Simulation summary

non-crystalline In-Zn oxide of metal composition In:Zn = 1:1, O atom (bonded to 2 In and 2 Zn; 2.86 Å from the defect) at an O vacancy with one H 2.0 Å away (charge -1; as H on metal; the missing O was bonded to 1 In and 3 Zn; the metals nearest to the vacant site are In at 1.6 Å, Zn at 1.9 Å, Zn at 2.1 Å, Zn at 2.6 Å and Zn at 3.3 Å) by r²SCAN (remark: not checked against measurements; a learned potential made the glass; it may ionize in a larger cell; metals trap two of the electrons, and in HSE06 such forms are almost never as stable as charge +1; without the cell's charged background, about 0.2 eV higher per unit of positive charge; with the core hole its sign may differ) => ΔEB(O 1s, initial state) with respect to the pristine-film O average -0.29 eV, initial-state chemical shift of the O 1s XPS binding energy from the same atom's defect-free value -0.03 eV
Hf(CH3O)4 + HI → Hf(CH3O)3I + CH3OH protolysis transition state in the gas phase, along the singlet reaction coordinate by ωB97X-D3(BJ) => Hf···O separation in the bond undergoing cleavage 2.00 Å, Mayer bond order for the Hf-O bond being cleaved 0.79, H···I separation in the bond undergoing cleavage 1.67 Å, Mayer bond order for the H-I bond being cleaved 0.84, length of the developing hafnium–iodine bond 3.61 Å, Mayer bond order of the forming Hf-I bond 0.13